DFT results

[r2SCAN with HSE06's shift] glassy Zr0.53Si0.39Ta0.08O2.04 (remark: a learned potential made the glass): calculated Tauc band gap = 5.45 eV, n at 633 nm = 1.901
[r2SCAN with HSE06's shift] glassy Ge0.08Te0.76Se0.16 (remark: a learned potential made the glass): n at 1550 nm = 4.517
[r2SCAN+rVV10] glassy Al0.89Ti0.11O1.555 (remark: a learned potential made the glass): mass density (ρ) = 3.335 g/cm3, Young's modulus (Y) = 165 GPa, mean number of nearest neighbours around a cation = 4.76, mean bond distance = 1.832 Å, per-atom formation energy = -3.24 eV atom⁻¹
[r2SCAN+rVV10] glassy Hf0.5La0.25Te0.25O1.875 (remark: a learned potential made the glass): mass density (ρ) = 7.259 g/cm3, Young's modulus (Y) = 81.6 GPa, mean number of nearest neighbours around a cation = 5.88, mean bond distance = 2.204 Å, per-atom formation energy = -3.07 eV atom⁻¹
[r2SCAN with HSE06's shift] amorphous Hf0.47Zr0.42Ti0.11Ox (remark: a learned potential made the glass): calculated Tauc band gap = 4.40 eV, n at 633 nm = 2.199
[r2SCAN+rVV10] glassy In0.4Sn0.29Ge0.19Zn0.12O1.68 (remark: a learned potential made the glass): mass density (ρ) = 6.207 g/cm3, Young's modulus (Y) = 101 GPa, mean number of nearest neighbours around a cation = 5.36, mean bond distance = 2.055 Å, per-atom formation energy = -1.75 eV atom⁻¹
[r2SCAN with HSE06's shift] glassy Ge0.05Si0.21Te0.1Se0.64 (remark: a learned potential made the glass): n at 1550 nm = 2.304
[r2SCAN+D3] glassy Ge0.3Si0.1As0.11Te0.49 (remark: a learned potential made the glass): ΔE_form = 0.0527 eV atom⁻¹